Relaxed structures from a DFT study of P on Si's site near the interface of SiO2 on Si3N4

They can include metastable forms and reference structures, such as a clean host or a free molecule. Learned potentials proposed many of the starting structures, and made any amorphous part.

A periodic cell (H11N81O75PSi96, charge -1), relaxed in r2SCAN:
264
Lattice="11.3 0 0 0 11.3 0 0.0291 0.0511 25.4063" pbc="T T T"
N 1.82 6.468 0.232
O 6.34 10.19 0.154
Si 6.914 8.671 0.269
Si 3.213 9.756 0.292
O 8.992 5.914 0.352
N 10.738 7.872 0.408
O 10.524 10.611 0.357
Si 9.581 2.187 0.693
O 5.047 6.042 0.849
N 4.228 8.447 0.834
N 1.681 9.265 0.849
Si 1.095 1.927 0.987
O 11.013 2.842 1.013
Si 3.432 3.885 1.09
Si 6.101 4.847 1.055
N 3.765 11.173 1.073
O 2.541 2.547 1.337
N 8.274 3.07 1.276
Si 5.498 10.942 1.273
Si 10.025 6.618 1.376
N 6.226 1.086 1.582
N 5.034 3.552 1.608
Si 1.539 6.101 1.845
N 9.21 0.821 1.875
N 11.211 5.495 1.946
N 6.667 8.033 1.866
Si 10.613 11.118 1.924
Si 7.732 1.592 2.092
N 2.712 4.928 2.236
N 0.693 0.859 2.253
N 7.111 5.295 2.409
Si 5.058 8.474 2.383
Si 1.312 9.172 2.54
Si 5.458 2.224 2.645
Si 8.024 3.897 2.766
N 5.21 10.116 2.815
Si 7.411 6.934 2.936
N 9.17 7.091 2.889
H 10.28 9.017 2.926
N 10.989 9.742 2.866
Si 3.738 11.045 2.855
N 1.494 7.516 3.01
N 7.012 2.591 3.394
Si 10.998 4.588 3.384
H 3.617 6.967 3.45
N 2.386 10.17 3.494
N 4.247 1.319 3.568
N 0.917 3.413 3.689
N 9.498 3.832 3.692
N 4.422 7.525 3.687
Si 0.719 1.691 3.82
Si 2.426 4.238 3.766
H 9.716 1.796 4.033
N 10.476 1.296 4.464
Si 9.681 6.688 4.518
N 11.185 5.962 4.605
N 6.847 7.358 4.584
N 2.458 5.662 4.663
Si 1.361 6.894 4.653
N 1.954 1.13 4.918
N 3.448 3.52 4.956
Si 3.519 1.86 5.077
N 8.466 5.523 5.118
Si 5.259 7.201 5.142
Si 1.895 10.699 5.074
H 7.388 2.468 5.181
Si 9.052 3.978 5.411
N 0.331 10.389 5.663
Si 10.29 0.294 5.77
N 9.29 7.747 5.844
N 8.062 2.684 5.931
Si 3.313 4.976 5.913
Si 7.807 6.813 5.916
N 4.872 5.656 6.008
N 1.866 7.67 6.167
N 3.074 10.123 6.223
H 10.924 4.886 6.3
N 8.928 10.66 6.264
H 5.556 10.663 6.393
N 5.077 8.261 6.55
N 10.221 4.217 6.599
N 4.181 1.521 6.663
Si 3.36 8.501 6.765
Si 9.307 9.059 6.879
Si 4.284 11.115 6.945
N 10.742 0.83 7.31
N 2.275 5.146 7.333
Si 5.796 5.254 7.415
N 7.016 6.53 7.395
Si 0.37 10.62 7.364
Si 7.477 2.468 7.523
N 6.071 3.525 7.635
Si 1.825 6.774 7.7
N 7.709 9.138 7.742
Si 7.992 10.873 7.739
Si 6.337 8.114 7.841
N 6.808 0.847 7.905
N 10.77 9.271 7.946
N 1.641 0.185 8.143
Si 4.682 2.532 8.065
Si 10.268 3.765 8.207
N 0.602 3.131 8.27
N 3.162 7.668 8.299
Si 0.541 1.47 8.403
N 8.934 2.694 8.488
Si 1.969 4.048 8.605
N 4.227 10.826 8.68
N 4.902 5.525 8.834
N 3.278 3.074 8.87
N 0.59 6.935 8.923
Si 5.673 0.353 9.221
N 8.884 11.15 9.186
Si 0.25 8.587 9.29
Si 4.293 7 9.421
Si 2.61 10.944 9.425
N 5.617 8.129 9.456
Si 9.41 1.45 9.581
N 10.228 4.837 9.552
H 5.278 4.97 9.595
N 5.107 1.842 9.697
N 1.707 9.525 9.867
N 11.094 1.252 9.969
N 1.713 4.814 10.145
H 9.357 4.85 10.061
Si 0.248 5.722 10.179
N 6.471 10.632 10.293
Si 3.578 2.28 10.404
N 2.426 0.973 10.665
Si 8.057 11.163 10.673
Si 5.867 9.122 10.834
N 10.906 8.67 10.884
N 8.444 1.565 10.981
N 3.861 6.48 11.022
H 8.792 7.04 11.035
Si 2.925 5.005 11.337
Si 0.657 0.847 11.369
Si 1.177 9.197 11.461
N 3.672 3.461 11.704
N 11.163 6.233 11.823
Si 9.973 7.528 11.761
O 7.038 8.727 11.929
N 4.464 9.163 11.904
N 8.703 10.74 12.236
Si 3.763 7.623 12.307
N 0.95 10.661 12.276
N 2.034 7.994 12.397
Si 9.083 1.155 12.493
N 10.787 1.581 12.599
O 2.226 5.393 12.769
O 5.611 4.723 12.931
Si 1.146 6.593 12.925
Si 7.433 9.923 13.006
N 6.085 11.051 13.032
Si 4.525 3.525 13.252
N 9.614 8.147 13.322
Si 4.607 10.232 13.308
H 10.188 8.961 13.522
O 3.264 11.122 13.522
O 5.406 2.229 13.595
O 8.04 1.62 13.679
N 4.657 7.035 13.746
Si 1.703 10.734 13.801
Si 6.013 5.948 13.913
O 7.461 6.738 13.891
Si 6.505 1.13 13.96
Si 0.119 1.875 14.137
O 1.202 3.065 14.191
O 0.827 6.862 14.507
Si 8.414 7.928 14.528
O 0.919 0.551 14.63
O 3.602 3.733 14.619
O 1.524 9.407 14.674
N 7.562 9.428 14.66
N 4.838 9.528 14.891
O 10.26 2.173 15.2
Si 4.513 7.898 15.241
O 6.203 5.146 15.323
Si 2.247 3.281 15.429
O 6.381 0.516 15.474
Si 1.524 8 15.456
Si 6.264 10.177 15.646
O 3.044 7.597 15.824
O 9.118 7.74 15.969
O 2.427 1.867 16.261
O 5.629 7.38 16.329
O 1.522 4.354 16.46
Si 6.324 5.946 16.723
Si 10.234 1.981 16.801
O 10.509 5.783 16.867
O 0.814 8.232 16.878
O 8.732 1.551 17.137
O 0.079 0.949 17.262
O 7.817 6.089 17.348
Si 9.3 6.779 17.259
O 6.088 9.959 17.255
Si 1.688 0.891 17.391
Si 0.217 4.646 17.432
O 10.573 3.352 17.548
O 1.976 10.569 17.482
O 5.448 5.094 17.739
Si 1.23 9.239 18.102
Si 7.953 1.782 18.528
O 4.641 2.806 18.531
O 7.252 3.243 18.582
Si 5.797 10.773 18.643
O 6.812 0.696 18.674
O 9.665 7.509 18.672
O 11.106 9.691 18.736
O 4.35 0.173 18.843
O 2.226 1.572 18.762
Si 5.788 3.92 18.789
O 0.623 5.039 18.927
O 2.125 8.383 19.17
Si 3.77 1.641 19.252
Si 9.984 8.851 19.56
O 9.041 1.482 19.672
O 8.561 9.585 19.757
O 6.033 9.827 19.941
O 5.791 4.685 20.198
O 3.808 6.522 20.274
Si 0.731 4.989 20.546
Si 2.499 7.474 20.496
O 3.793 2.047 20.81
O 1.841 3.859 20.85
O 1.257 6.492 20.901
Si 7.377 9.84 20.858
Si 4.849 5.607 21.15
O 10.601 8.768 21.067
Si 8.954 1.004 21.221
O 10.63 4.575 21.307
O 7.651 11.337 21.472
O 10.228 0.083 21.578
Si 3.09 3.239 21.673
O 2.874 8.505 21.691
O 8.906 2.434 21.982
O 4.083 4.472 22.014
O 5.801 6.564 22.008
O 7.3 8.716 22.014
Si 10.849 9.998 22.139
O 1.129 10.317 22.326
Si 10.024 3.535 22.45
O 11.255 2.596 22.872
Si 6.831 7.419 22.908
Si 2.191 9.249 22.947
O 2.595 2.523 23.007
O 8.116 6.48 23.257
O 10.126 9.535 23.504
O 9.316 4.292 23.7
O 1.22 8.233 23.749
Si 1.231 2.723 23.851
O 3.731 6.774 24.007
O 3.221 9.871 24.046
P 2.4 5.529 24.263
Si 8.331 5.359 24.424
N 6.187 7.823 24.434
O 1.159 4.108 24.642
H 9.483 1.745 24.729
O 1.193 1.436 24.874
O 3.495 4.518 24.995
O 6.907 4.786 25
Si 4.728 7.239 25.15
Si 9.996 9.3 25.097
Si 1.093 7.987 25.332
O 8.485 8.936 25.401

A periodic cell (H11N81O75PSi96, net moment 1 μB), relaxed in r2SCAN:
264
Lattice="11.3 0 0 0 11.3 0 0.0291 0.0511 25.4063" pbc="T T T"
O 6.322 10.171 0.141
Si 6.891 8.654 0.244
N 1.833 6.532 0.306
Si 3.207 9.769 0.29
O 8.979 5.917 0.357
N 10.72 7.874 0.415
O 10.476 10.59 0.364
Si 9.579 2.176 0.63
O 11.073 2.792 0.785
O 4.986 5.959 0.769
N 4.194 8.419 0.826
Si 1.121 1.822 0.919
N 1.672 9.301 0.871
Si 6.101 4.818 1.038
N 3.775 11.171 1.074
Si 3.401 3.857 1.165
O 2.522 2.516 1.334
N 8.307 3.089 1.263
Si 5.506 10.941 1.269
Si 10.007 6.619 1.384
N 6.242 1.082 1.572
N 5.019 3.529 1.585
N 6.634 7.995 1.829
N 9.219 0.844 1.854
N 11.212 5.494 1.938
Si 1.529 6.127 1.92
Si 10.591 11.113 1.927
Si 7.745 1.61 2.075
N 0.668 0.858 2.24
N 2.695 4.928 2.271
N 7.087 5.289 2.391
Si 5.045 8.463 2.385
Si 5.466 2.208 2.644
Si 1.306 9.196 2.567
Si 8.028 3.907 2.758
N 5.214 10.104 2.801
Si 7.392 6.925 2.933
N 9.152 7.091 2.881
N 10.977 9.744 2.873
Si 3.746 11.044 2.863
N 1.487 7.532 3.036
H 10.275 9.015 2.953
N 7.015 2.601 3.37
Si 10.988 4.598 3.399
H 3.583 6.988 3.471
N 2.391 10.181 3.501
N 4.257 1.317 3.569
N 0.898 3.414 3.685
N 9.491 3.842 3.691
N 4.412 7.518 3.684
Si 0.708 1.69 3.813
Si 2.4 4.238 3.808
H 9.71 1.823 4.061
N 10.466 1.285 4.451
Si 9.663 6.697 4.518
N 11.171 5.976 4.597
N 6.831 7.365 4.568
N 2.437 5.668 4.685
Si 1.347 6.905 4.693
N 1.953 1.137 4.902
N 3.437 3.524 4.968
Si 3.518 1.863 5.087
N 8.444 5.532 5.098
Si 1.895 10.709 5.089
H 7.379 2.47 5.189
Si 5.247 7.205 5.15
Si 9.036 3.993 5.42
N 0.33 10.394 5.661
Si 10.284 0.295 5.772
N 9.277 7.755 5.836
N 8.057 2.691 5.93
Si 3.308 4.984 5.935
Si 7.793 6.823 5.911
N 4.869 5.658 6.006
N 1.854 7.682 6.186
N 3.076 10.128 6.222
H 10.891 4.928 6.326
N 8.922 10.662 6.262
H 5.557 10.665 6.387
N 5.071 8.265 6.55
N 10.195 4.249 6.612
N 4.18 1.523 6.66
Si 3.357 8.509 6.783
Si 9.301 9.063 6.883
Si 4.288 11.117 6.949
N 10.74 0.835 7.305
N 2.272 5.153 7.344
Si 5.794 5.255 7.419
N 7.009 6.534 7.387
Si 0.363 10.622 7.368
Si 7.473 2.469 7.529
N 6.067 3.527 7.631
Si 1.822 6.779 7.722
N 7.704 9.14 7.738
Si 7.988 10.877 7.742
Si 6.335 8.118 7.85
N 6.803 0.85 7.903
N 10.765 9.269 7.941
N 1.639 0.189 8.137
Si 4.679 2.535 8.072
Si 10.26 3.772 8.216
N 0.594 3.138 8.257
N 3.164 7.671 8.308
Si 0.538 1.475 8.403
N 8.931 2.694 8.485
Si 1.962 4.049 8.614
N 4.225 10.827 8.678
N 4.901 5.527 8.835
N 3.271 3.074 8.868
N 0.582 6.937 8.93
Si 5.67 0.354 9.225
N 8.883 11.151 9.184
Si 0.241 8.591 9.296
Si 4.295 7 9.433
Si 2.603 10.948 9.426
N 5.618 8.13 9.46
Si 9.408 1.451 9.584
N 10.222 4.838 9.562
H 5.269 4.965 9.595
N 5.104 1.845 9.695
N 1.7 9.528 9.863
N 11.093 1.256 9.965
N 1.708 4.816 10.149
H 9.358 4.836 10.084
Si 0.243 5.722 10.191
N 6.472 10.632 10.29
Si 3.573 2.281 10.408
N 2.422 0.975 10.66
Si 8.057 11.164 10.676
Si 5.869 9.124 10.842
N 10.902 8.673 10.886
N 8.441 1.567 10.979
N 3.861 6.48 11.027
H 8.791 7.039 11.035
Si 2.922 5.006 11.344
Si 0.653 0.848 11.372
Si 1.175 9.198 11.463
N 3.67 3.462 11.704
N 11.161 6.236 11.829
Si 9.968 7.529 11.765
O 7.044 8.729 11.929
N 4.466 9.163 11.907
N 8.706 10.744 12.235
Si 3.764 7.625 12.314
N 0.953 10.663 12.275
N 2.033 7.994 12.395
Si 9.082 1.16 12.493
N 10.787 1.582 12.595
O 2.223 5.394 12.772
O 5.607 4.725 12.937
Si 1.145 6.596 12.932
Si 7.439 9.925 13.009
N 6.09 11.052 13.03
Si 4.523 3.525 13.255
N 9.612 8.149 13.323
Si 4.612 10.235 13.313
H 10.189 8.961 13.526
O 3.267 11.123 13.518
O 5.4 2.227 13.593
O 8.037 1.629 13.672
N 4.657 7.041 13.751
Si 1.708 10.734 13.801
Si 6.01 5.948 13.921
O 7.46 6.738 13.901
Si 6.505 1.134 13.958
Si 0.114 1.868 14.138
O 1.182 3.071 14.206
O 0.831 6.865 14.513
Si 8.416 7.929 14.531
O 0.925 0.552 14.628
O 3.594 3.733 14.615
O 1.531 9.407 14.674
N 7.568 9.431 14.661
N 4.844 9.536 14.898
O 10.239 2.13 15.192
Si 4.518 7.906 15.246
O 6.192 5.149 15.333
Si 2.243 3.281 15.43
O 6.387 0.522 15.473
Si 1.531 8.002 15.46
Si 6.275 10.183 15.646
O 3.051 7.602 15.833
O 9.129 7.747 15.968
O 2.434 1.865 16.257
O 5.639 7.394 16.332
O 1.524 4.347 16.471
Si 6.332 5.959 16.726
Si 10.226 1.966 16.794
O 10.532 5.799 16.878
O 0.824 8.236 16.885
O 8.738 1.512 17.162
O 0.087 0.96 17.272
O 7.829 6.09 17.342
Si 9.31 6.783 17.255
O 6.12 9.968 17.258
Si 1.695 0.897 17.387
Si 0.211 4.633 17.431
O 10.536 3.359 17.507
O 1.984 10.575 17.479
O 5.462 5.127 17.765
Si 1.242 9.249 18.099
Si 7.959 1.786 18.543
O 4.654 2.799 18.464
O 7.262 3.25 18.569
Si 5.812 10.775 18.642
O 6.819 0.703 18.722
O 9.665 7.514 18.672
O 11.12 9.696 18.745
O 4.36 0.167 18.823
O 2.24 1.574 18.759
Si 5.792 3.912 18.767
O 0.609 4.973 18.939
Si 3.793 1.644 19.212
O 2.147 8.406 19.177
Si 9.993 8.851 19.55
O 9.036 1.52 19.71
O 8.576 9.595 19.766
O 6.04 9.831 19.948
O 5.762 4.624 20.21
O 3.809 6.501 20.268
Si 2.499 7.46 20.474
Si 0.748 4.958 20.553
O 3.859 2.074 20.766
O 1.857 3.82 20.847
O 1.254 6.483 20.846
Si 7.386 9.842 20.855
Si 4.834 5.57 21.137
O 10.608 8.758 21.063
Si 8.969 1.003 21.241
O 10.659 4.531 21.332
O 7.676 11.323 21.503
O 10.254 0.085 21.581
Si 3.113 3.214 21.653
O 2.877 8.454 21.715
O 5.774 6.532 22.018
O 7.296 8.697 22.003
O 8.967 2.407 22.054
O 4.061 4.473 22.055
Si 10.854 9.989 22.122
O 1.138 10.306 22.325
Si 10.077 3.523 22.493
Si 6.826 7.398 22.874
Si 2.197 9.246 22.937
O 2.669 2.392 22.961
O 11.311 2.616 22.992
O 8.102 6.466 23.262
O 1.572 5.341 23.388
O 10.145 9.521 23.496
O 9.361 4.297 23.736
O 1.254 8.232 23.784
Si 1.35 2.507 23.876
O 3.682 6.681 24.019
O 3.238 9.847 24.045
Si 8.339 5.348 24.423
N 6.139 7.814 24.395
P 2.495 5.721 24.454
H 9.375 1.708 24.691
O 1.299 1.164 24.862
O 6.908 4.771 24.987
O 3.228 4.473 25.055
Si 9.964 9.291 25.078
Si 4.74 7.24 25.161
O 8.454 8.886 25.335
Si 1.061 8.051 25.363

A periodic cell (H11N81O75PSi96, charge -1), relaxed in r2SCAN:
264
Lattice="11.3 0 0 0 11.3 0 0.0291 0.0511 25.4063" pbc="T T T"
O 6.356 10.191 0.164
N 1.871 6.502 0.27
Si 6.914 8.669 0.269
Si 3.207 9.77 0.29
O 8.996 5.905 0.359
N 10.742 7.863 0.409
O 10.473 10.602 0.352
Si 9.498 2.173 0.71
Si 1.065 2.118 0.842
O 5.065 6.033 0.84
N 4.219 8.445 0.831
N 1.677 9.279 0.845
O 10.866 2.856 1.117
Si 3.418 3.84 1.125
Si 6.11 4.823 1.062
N 3.776 11.169 1.065
N 8.185 3.051 1.288
Si 5.497 10.935 1.281
O 2.588 2.48 1.41
Si 10.025 6.617 1.385
N 6.202 1.081 1.606
N 5.035 3.55 1.623
N 9.163 0.794 1.879
N 11.225 5.51 1.941
Si 1.553 6.115 1.875
N 6.66 8.028 1.86
Si 10.636 11.171 1.896
Si 7.701 1.571 2.134
N 0.682 0.942 2.175
N 2.709 4.922 2.245
N 7.104 5.293 2.416
Si 5.052 8.474 2.391
Si 1.305 9.195 2.541
Si 5.442 2.221 2.669
Si 8 3.884 2.781
N 5.199 10.111 2.817
Si 7.407 6.93 2.939
N 9.165 7.092 2.888
H 10.273 9.082 2.928
N 10.999 9.788 2.852
Si 3.729 11.059 2.85
N 1.494 7.534 3.019
N 6.99 2.582 3.434
Si 10.99 4.583 3.369
H 3.617 6.955 3.459
N 2.382 10.184 3.488
N 4.248 1.31 3.589
N 0.907 3.425 3.695
N 9.485 3.839 3.685
N 4.421 7.519 3.688
Si 0.715 1.694 3.752
Si 2.412 4.238 3.777
H 9.707 1.744 3.984
N 10.481 1.298 4.447
Si 9.679 6.69 4.518
N 11.182 5.967 4.597
N 6.846 7.361 4.584
N 2.455 5.671 4.665
Si 1.354 6.901 4.66
N 1.937 1.141 4.9
N 3.441 3.524 4.961
Si 3.499 1.862 5.081
N 8.467 5.526 5.124
Si 5.258 7.203 5.145
Si 1.887 10.715 5.066
H 7.389 2.472 5.184
Si 9.055 3.978 5.408
N 0.329 10.388 5.662
Si 10.296 0.304 5.757
N 9.289 7.754 5.842
N 8.064 2.69 5.936
Si 3.311 4.981 5.914
Si 7.808 6.817 5.918
N 4.871 5.66 6.009
N 1.861 7.676 6.172
N 3.069 10.131 6.217
H 10.938 4.876 6.291
N 8.931 10.67 6.26
H 5.553 10.672 6.391
N 5.073 8.267 6.549
N 10.227 4.217 6.595
N 4.167 1.526 6.667
Si 3.356 8.51 6.764
Si 9.306 9.067 6.873
Si 4.279 11.121 6.941
N 10.744 0.837 7.303
N 2.276 5.152 7.336
Si 5.795 5.258 7.415
N 7.013 6.537 7.395
Si 0.367 10.624 7.36
Si 7.477 2.474 7.524
N 6.069 3.529 7.637
Si 1.826 6.779 7.702
N 7.706 9.147 7.737
Si 7.994 10.881 7.732
Si 6.336 8.122 7.839
N 6.807 0.852 7.905
N 10.767 9.277 7.947
N 1.639 0.186 8.144
Si 4.679 2.534 8.065
Si 10.269 3.769 8.204
N 0.603 3.136 8.273
N 3.163 7.674 8.3
Si 0.541 1.473 8.4
N 8.934 2.701 8.491
Si 1.97 4.052 8.607
N 4.226 10.826 8.677
N 4.902 5.529 8.835
N 3.278 3.08 8.875
N 0.591 6.94 8.925
Si 5.672 0.354 9.218
N 8.883 11.156 9.184
Si 0.248 8.592 9.289
Si 4.293 7.004 9.421
Si 2.61 10.946 9.423
N 10.23 4.842 9.55
N 5.618 8.133 9.457
Si 9.411 1.455 9.58
H 5.277 4.973 9.596
N 5.106 1.843 9.696
N 1.707 9.528 9.868
N 11.095 1.255 9.969
N 1.714 4.818 10.147
H 9.357 4.855 10.057
Si 0.249 5.725 10.179
N 6.471 10.636 10.295
Si 3.578 2.28 10.404
N 2.426 0.974 10.666
Si 8.058 11.166 10.671
Si 5.869 9.124 10.834
N 10.906 8.672 10.885
N 8.445 1.568 10.982
N 3.863 6.482 11.024
H 8.794 7.039 11.034
Si 2.927 5.007 11.337
Si 0.659 0.848 11.367
Si 1.177 9.198 11.461
N 3.673 3.461 11.707
N 11.164 6.233 11.824
Si 9.974 7.527 11.759
O 7.04 8.725 11.93
N 4.468 9.162 11.909
N 8.705 10.741 12.234
Si 3.765 7.623 12.31
N 0.951 10.662 12.277
N 2.035 7.995 12.4
Si 9.085 1.155 12.492
N 10.788 1.581 12.601
O 2.229 5.394 12.771
O 5.612 4.72 12.941
Si 1.148 6.593 12.925
Si 7.438 9.921 13.005
N 6.089 11.048 13.037
Si 4.525 3.52 13.253
N 9.613 8.145 13.32
Si 4.61 10.23 13.311
H 10.185 8.962 13.518
O 3.266 11.118 13.527
O 5.407 2.225 13.596
O 8.043 1.621 13.68
N 4.658 7.036 13.753
Si 1.703 10.732 13.801
Si 6.01 5.944 13.924
O 7.461 6.731 13.906
Si 6.509 1.129 13.96
Si 0.117 1.87 14.141
O 1.196 3.064 14.204
O 0.83 6.859 14.509
Si 8.418 7.925 14.529
O 0.922 0.549 14.632
O 3.602 3.724 14.622
O 1.522 9.407 14.679
N 7.568 9.425 14.661
N 4.843 9.529 14.897
O 10.259 2.159 15.209
Si 4.516 7.9 15.246
O 6.188 5.144 15.338
Si 2.251 3.272 15.434
O 6.388 0.517 15.476
Si 1.526 7.998 15.456
Si 6.273 10.177 15.645
O 3.046 7.601 15.83
O 9.132 7.734 15.966
O 2.43 1.856 16.265
O 5.63 7.383 16.339
O 1.535 4.345 16.472
Si 6.326 5.95 16.733
Si 10.24 1.97 16.809
O 10.521 5.773 16.877
O 0.817 8.223 16.881
O 8.741 1.543 17.16
O 0.084 0.935 17.269
O 7.825 6.085 17.343
Si 9.309 6.772 17.255
O 6.108 9.96 17.256
Si 1.693 0.879 17.394
Si 0.228 4.636 17.44
O 1.983 10.556 17.494
O 10.585 3.34 17.555
O 5.464 5.113 17.774
Si 1.233 9.226 18.106
Si 7.96 1.781 18.547
O 4.647 2.795 18.493
O 7.257 3.242 18.595
Si 5.808 10.768 18.642
O 6.818 0.695 18.696
O 9.669 7.5 18.671
O 11.11 9.683 18.74
O 4.358 0.165 18.833
O 2.232 1.563 18.764
Si 5.787 3.907 18.793
O 0.637 5.021 18.938
Si 3.783 1.637 19.233
O 2.117 8.358 19.18
Si 9.987 8.84 19.558
O 9.041 1.488 19.701
O 8.566 9.578 19.759
O 6.037 9.821 19.941
O 5.756 4.621 20.23
O 3.806 6.49 20.284
Si 2.498 7.448 20.501
Si 0.733 4.959 20.556
O 3.827 2.058 20.788
O 1.832 3.821 20.874
O 1.268 6.458 20.928
Si 7.38 9.824 20.857
O 10.605 8.747 21.063
Si 8.961 0.987 21.242
Si 4.832 5.568 21.168
O 10.63 4.552 21.313
O 7.661 11.314 21.488
O 10.238 0.064 21.585
Si 3.085 3.198 21.685
O 2.882 8.473 21.7
O 8.931 2.405 22.027
O 5.785 6.526 22.029
O 7.294 8.683 21.997
O 4.039 4.461 22.058
Si 10.852 9.973 22.139
O 1.135 10.293 22.32
Si 10.049 3.514 22.472
O 11.31 2.605 22.865
Si 6.83 7.396 22.905
Si 2.197 9.235 22.946
O 2.616 2.402 22.988
O 8.112 6.461 23.261
O 10.143 9.499 23.502
O 9.352 4.292 23.715
O 1.252 8.197 23.755
Si 1.261 2.433 23.863
O 3.745 6.74 24.01
O 3.233 9.852 24.038
P 2.544 5.641 24.332
Si 8.341 5.345 24.434
N 6.17 7.832 24.418
H 9.429 1.745 24.736
O 1.133 1.167 24.892
O 1.245 3.535 25.017
O 3.501 4.537 25.041
O 6.91 4.781 24.994
Si 9.987 9.288 25.098
Si 4.756 7.248 25.18
Si 1.093 8.001 25.348
O 8.479 8.878 25.356
